Simulation summary

Task: estimate the DD-PBE0 on HSE06 geometries result for yttrium replacing zirconium (Y_Zr) in ordered Hf0.5Zr0.5O2 (Pc) (polar orthorhombic phase, Hf and Zr in alternate (001) planes, charge +1, spin 1, about C1 symmetry, nucleus: Zr with 7 O at 2.08 to 2.19 Å, 2.13 Å from the atom with the most spin) (remark: a lower, rearranged state exists; the isotropic part is numerically unsure by about 3 MHz; the isotropic part lacks core polarization).
Answer: isotropic ⁹¹Zr hyperfine coupling a 7.64 MHz

Q: What does DFT (r2SCAN) give for a defect pair of a nitrogen vacancy and carbon replacing silicon (V_N–C_Si) in β-trisilicon tetranitride (P6_3/m) (N site type: 3 × Si at mean 1.74 Å, spin polarization 0 μB at q = -1 and 1 μB at q = -2, metastable minimum used for q = -1) (remark: such values missed their lab check)?
A: The relaxation energy (charge -1, from the geometry of charge -2) is 0.80 eV, the Huang Rhys factor (charge -1, from the geometry of charge -2) is 9.8, the effective phonon energy (charge -1, along the -1/-2 configuration coordinate) is 73 meV, the relaxation energy (charge -2, from the geometry of charge -1) is 0.82 eV, the Huang Rhys factor (charge -2, from the geometry of charge -1) is 10 and the effective phonon energy (charge -2, along the -1/-2 configuration coordinate) is 74 meV.

Q: What does RPBE at r²SCAN's lattice give for a defect pair of a phosphorus-on-indium antisite defect and carbon replacing phosphorus (P_In–C_P) in indium(III) phosphide (charge -1, C3v symmetry, local vibrational mode: the 3rd highest of 6, 2-fold degenerate, in a phonon gap) (remark: its lab check passed, but had no case like this)?
A: The harmonic wavenumber (64-site cell, one k-point) is 251 cm-1.

Task: estimate the HSE06 on r²SCAN geometries result for an In atom (bonded to 6 O at 2.02 to 2.39 Å) in a-In-Ga-O (cation ratio In:Ga = 1:2) (quenched structure 5, no defects) (remark: such values missed their lab check, which had only other elements; a learned potential made the glass; the sign means little, as η is near 1).
Answer: quadrupole coupling C_Q of ¹¹⁵In -330 MHz

Q: What does binary-encounter-Bethe (BEB) theory on G0W0 levels//ωB97X-D3(BJ) give for gaseous Mo(NtBu)(NH2)2 (name: diamido(tert-butylimido)molybdenum) (remark: not checked against measurements; a ground state's spin is unsure)?
A: The electron-impact ionization rate coefficient (Maxwellian electrons, kT = 2 eV) is 2.1e-15 m³/s, the electron-impact ionization rate coefficient (Maxwellian electrons, kT = 3 eV) is 1e-14 m³/s, the electron-impact ionization rate coefficient (Maxwellian electrons, kT = 5 eV) is 4.9e-14 m³/s and the electron-impact ionization rate coefficient (Maxwellian electrons, kT = 10 eV) is 2.1e-13 m³/s.

Q: What does r²SCAN+rVV10 give for monolayer Ga2S2Se in the α-In2Se3 structure with atomic sequence S–Ga–S–Ga–Se from bottom to top (fixed-lattice homogeneous switching, polar form whose fourfold metal lies below) (remark: not checked against measurements)?
A: The switching barrier (from the polar form) is 82.91 meV per 5-atom cell and the switching barrier (back from the reversed form) is 53.39 meV per 5-atom cell.

Task: estimate the r²SCAN on HSE06 geometries result for a defect pair of titanium replacing silicon and fluorine replacing carbon (Ti_Si–F_C) in 4H-carborundum (4H polytype, charge 0, spin 1/2, on the hexagonal site of Si and the quasi-cubic site of C, about Cs symmetry, nucleus: Si with 4 C at 1.86 to 1.91 Å, 3.09 Å from the atom with the most spin, mean of 2 alike) (remark: the isotropic part lacks core polarization).
Answer: isotropic ²⁹Si hyperfine coupling a -9.94 MHz and axial ²⁹Si hyperfine coupling b (A∥ = a + 2b) 0.36 MHz

Task: estimate the rev-vdW-DF2//r²SCAN+rVV10 result for the etch step (*O)SiF3 + HCl(g) + NH3(g) → *OH + NH3(g) + SiClF3(g) (HCl breaking the last Si-O back bond, with NH3 as the proton's relay; once the site has reacted with 1 HF) on SiO2(0001) (α-quartz, 9.7 geminal SiOH/nm²) (in-plane cell area of 1.44 nm²) (remark: r2SCAN+rVV10 missed its lab check on barriers; a barrierless path may exist; a higher saddle may lie on the way; the saddle covers only a later part of the step).
Answer: transition-state energy (relative to the separated reactants) 0.24 eV

Q: What does r²SCAN+rVV10 give for the (010) surface of P (Cmce) (black-phosphorus-type structure, axes a < c < b, 16.0 Å slab, relaxed in the 1×1 cell, cut between atomic planes 3.22 Å apart, for the P atom 2.11 Å below the outermost atom)?
A: The outward displacement from the bulk site is 0.00 Å, the lateral displacement from the bulk site is 0.00 Å, the Bader charge is 0.00 e and the shortest P-P distance is 2.212 Å.

Task: estimate the rev-vdW-DF2 with HSE06 band edges result for beryllium replacing zinc (Be_Zn) in cubic ordered Mg0.125Zn0.875Se (F-43m) (ordered alloy, Wyckoff 24g, coordinated by 4 Se at an average 2.46 Å, chemical potentials set to the elemental phases (all Δμ = 0)) (remark: not checked against measurements).
Answer: formation energy with Fermi level in mid gap -0.13 eV and most stable charge with Fermi level in mid gap 0.00 e

Q: What does hybrid DFT (HSE06) give for tantalum replacing magnesium (Ta_Mg) in magnesium aluminum oxide spinel (Fd-3m)?
A: The distance from the Ta atom to its nearest neighbour, O (charge +3) is 1.84 Å, the displacement of the Ta atom from the lattice site (charge +3) is 0.00 Å, the distance from the Ta atom to its nearest neighbour, O (charge +2) is 1.92 Å, the displacement of the Ta atom from the lattice site (charge +2) is 0.01 Å, the distance from the Ta atom to its nearest neighbour, O (charge +1) is 2.00 Å and the displacement of the Ta atom from the lattice site (charge +1) is 0.01 Å.

Q: What does PBEsol at r²SCAN's lattice give for interstitial C next to interstitial C in C (Fd-3m) (charge 0, C1 symmetry, local vibrational mode: the highest of 5 found about its light atoms) (remark: the defect has a further local mode, which wasn't calculated)?
A: The harmonic wavenumber is 1955 cm-1.

Q: What does DFT (r2SCAN) give for GB diffusion of Re in fcc Ir, Σ9 (221)[1-10] symmetric tilt boundary (remark: this method missed its lab check)?
A: The energy of the substitutional Re above the most stable state of Re there is 0.00 eV, the energy of the pair of substitutional Re and a vacancy on Ir sites above the most stable state of Re there is 1.33 eV and the energy of the Re interstitial or interstitialcy above the most stable state of Re there is 2.81 eV.

Task: estimate the rev-vdW-DF2 result for SiH3SiH2 adsorbed on Rh(111) with an F precoverage of 9.9 nm⁻² (A = 1.01 nm²).
Answer: net Bader charge on the adsorbate 1.11 e, work function change on adsorption -1.27 eV and highest harmonic wavenumber of the adsorbate 2224 cm-1

Q: What does HSE06 on r²SCAN+rVV10 geometries give for polar Pca2₁ Hf0.5Zr0.5O2 with cation-site fractions of 6.25% Al and 3.12% W (stress-free, one SQS (Zr15Hf14Al2WO64), homogeneous switching, polar layers become spacers and spacers become polar) (remark: another path to the same state is lower)?
A: The computed band gap (at the transition state) is 4.3 eV.

Q: What does PBE0-D3(BJ)/SMD//B3LYP-D4 give for the aqueous cleavage of the Ge-Ge bond of Ge(OH)-Ge at a corner of a ten-atom cage cut from germanium and capped with H, as on a (111) face (a cluster model of germanium) by water (pure water, 3 explicit water molecules added, via the associative pathway) (remark: this method missed its lab check; the change with temperature is unreliable; ωB97M-V's barriers for Ge and SiGe are far above those from measured etch rates)?
A: The log10 of the Eyring rate per bond in s⁻¹ (80 °C, in pure water) is -8.7 and the log10 of the Eyring rate per bond in s⁻¹ (160 °C, in pure water) is -6.3.

Task: estimate the ωB97M-V/SMD//B3LYP-D4 result for the first transition state in the aqueous cleavage of the Si-O bond of Si(OH)3-OH by acid hydrolysis with H3O⁺ (4 further explicit waters, etchant at 1 mol/L, associative path; at this point: Si-O forms and H transfer).
Answer: Si-O Wiberg bond order (bond to the leaving group) 0.52, intrinsic atomic orbital charge on the central Si 1.90 e, intrinsic atomic orbital charge on the leaving O -0.76 e and Si-O Wiberg bond order (forming bond) 0.26

Task: estimate the hybrid DFT (HSE06) result for O interstitial near the amorphous Al2O3/amorphous InGa3Zn2O8 interface (5.4 Å from interface 1 in a-Al2O3, coordinated by 1 Al and 1 O in the 0 charge state and by 3 Al in the -2 charge state) (remark: one site in one model; a metastable level; this method missed its lab check).
Answer: transition level above valence band of amorphous InGa3Zn2O8 (0/-1) 2.67 eV, transition level below conduction band of amorphous InGa3Zn2O8 (0/-1) 0.19 eV, transition level above valence band of amorphous Al2O3 (0/-1) 2.31 eV, transition level below conduction band of amorphous Al2O3 (0/-1) 3.13 eV, transition level above valence band of amorphous InGa3Zn2O8 (-1/-2) 1.28 eV and transition level below conduction band of amorphous InGa3Zn2O8 (-1/-2) 1.58 eV

Q: What does r²SCAN+rVV10 give for the ligand transfer F* + Zn(C2H5)2 → C2H5* + ZnF(C2H5), which hands C2H5 to a top Zr atom (originally bonded to 6 F) on β-ZrF4 (-111) facet (cell area 1.80 nm²) (remark: the product has a lower form)?
A: The zero-point correction to the reaction energy (from the separated reactants to the separated products) is 0.00 eV.

Q: What does optB88-vdW on rev-vdW-DF2 geometries give for an ordered monolayer of the carboxylic acid C13H10O2 (R-COOH → RCOO* + ½ H2, R = biphenyl-4-yl) on clean Ni(111) (remark: not checked against measurements; a small difference, which magnifies errors)?
A: The reaction energy per added molecule (on going from 3.21 to 3.85 per nm², negative if favourable) is -2.6 eV and the reaction energy per added molecule (on going from 3.85 to 4.81 per nm², negative if favourable) is -2.1 eV.

Q: What does PBEsol on HSE06 geometries give for a defect pair of aluminum replacing hafnium and aluminum replacing hafnium (Al_Hf–Al_Hf) in m-hafnium dioxide (defect charge -1, electron spin 1/2, point symmetry ~C1) (remark: this charge is never the stable one)?
A: The net spin on all the Al atoms is -0.01 electrons, the net spin on all the Hf atoms is 0.00 electrons and the net spin on all the O atoms is 1.01 electrons.

Q: What does DFT (r2SCAN) give for an In atom (bonded to 6 O at 2.08 to 2.38 Å) in amorphous 10:1:1 indium-gallium-zinc oxide (quenched structure 6, no defects) (remark: such values missed their lab check, which had only other elements; a learned potential made the glass)?
A: The quadrupole coupling C_Q of ¹¹⁵In is -239 MHz and the field-gradient asymmetry η is 0.61.

Q: What does DFT (r2SCAN) give for interstitial B in Zr (P63/mmc) (most stable site, B next to 6 Zr, B taken from B2H6 with release of H2) (remark: this method missed its lab check on heats of solution)?
A: The solution energy (without zero-point energy) is -0.51 eV and the solution energy (with zero-point energy) is -0.85 eV.

Q: What does r²SCAN+rVV10//rev-vdW-DF2 give for Si2H6* on Mo3Si(110) (Si-terminated) with 7.4 Br per nm² pre-adsorbed (A = 1.35 nm²) (remark: the same calculation in rev-vdW-DF2 missed its lab check on clean surfaces; an adsorbate has partly split; it binds differently on the clean surface)?
A: The change in adsorption energy from the clean surface (positive if weaker) is 1.55 eV.

Q: What does B3LYP-D4/C-PCM with 12 explicit outer waters give for [Fe(C2H4NO2)3] in aqueous solution (octahedral, sextet, ligand bound by 3 amine N and 3 carboxyl O; ligand, in any protonation state: glycinate)?
A: The mean bond length from Fe to the ligand's carboxyl O is 2.017 Å, the mean bond length from Fe to the ligand's amine N is 2.147 Å, the number of hydrogen bonds donated to the outer waters is 4 and the number of hydrogen bonds accepted from the outer waters is 6.

Task: estimate the RPBE//r²SCAN+rVV10 result for the etch step (*Si)2(*SiF)CF + HF(g) → (*Si)2CHF + *SiF2 (HF breaking the C-Si dimer bond; C in place of the reacting Si atom) on fluorine-passivated Si(100)-2×1 surface with one fluorine atom on each dimer atom (in-plane cell area of 1.18 nm²) (remark: not checked against measurements).
Answer: adsorption energy before reaction (negative if bound) 0.01 eV

Q: What does HSE06 on r²SCAN geometries give for an O atom (bonded to 2 Ga and 1 Zn at 1.84 to 2.11 Å) in amorphous Ga-Zn oxide (Ga:Zn = 5:1) (defect-free, quenched sample 7) (remark: such values missed their lab check; a learned potential made the glass)?
A: The quadrupole coupling C_Q of ¹⁷O is 5.18 MHz.

Q: What does PW6B95-D3(BJ)//ωB97X-D3(BJ) give for the reactant complex of the gas-phase ligand exchange Hf(CH3O)4 + Zn(C2H5)2 → Hf(C2H5)(CH3O)3 + Zn(C2H5)(CH3O) (singlet) (remark: not checked against measurements)?
A: The enthalpy at 298 K relative to the separated reactants is -43.5 kJ/mol.

Q: What does TASK on r²SCAN geometries give for N-doped ZnSe (F-43m, 3.4×10²⁰ cm⁻³, 1.56% of Se sites substituted) (without spin-orbit coupling, periodic arrangement of neutral dopant atoms, undoped bulk r2SCAN cell dimensions) (remark: not checked against measurements)?
A: The band velocity relative to the undoped band's (corrected for the array's band folding, at the Fermi surface) is 0.96, the spectral weight kept by the unfolded band (at the Fermi surface) is 96 %, the share of the band on N (at the Fermi surface) is 2.4 % and the share of the band on the replaced atom before doping (at the Fermi surface) is 1.2 %.

Task: estimate the ωB97M-V//ωB97X-D3(BJ) result for gaseous BBr2(NHMe2) (name: dibromo(dimethylamine)boron) (remark: not checked against measurements).
Answer: adiabatic electron affinity 0.48 eV

Q: What does RPBE ΔSCF on r²SCAN+rVV10 geometries give for a surface Co atom (bonded to H and 9 Co, and to Si of the adsorbate; 0.1 Å above the adsorbate-free surface's top heavy atom) beside the adsorbed product of the step SiH2Cl* → SiH2* + Cl* (earlier: SiH2Cl2 dissociates at its bond to Cl) on clean Co(0001) (1.19 nm⁻² coverage) (remark: its lab check passed, but had no case like this; its calibration, in a metal, may not carry over; the product may have lower forms; about the mean of a spin-split line)?
A: The core-level Co 2p3/2 binding energy (from the Fermi level, calibrated to one measured line) is 778.29 eV.

Task: estimate the r²SCAN on HSE06 geometries result for a defect pair of tantalum replacing zirconium and calcium replacing zirconium (Ta_Zr–Ca_Zr) in monoclinic zirconium oxide (charge 0, spin 1/2, about C1 symmetry, nucleus: Zr with 7 O at 2.04 to 2.27 Å, 2.13 Å from the atom with the most spin) (remark: this charge is never the stable one).
Answer: quadrupole coupling eQVzz/h of ⁹¹Zr -12.5 MHz and net spin on the atom (in its Voronoi cell) -0.016 electrons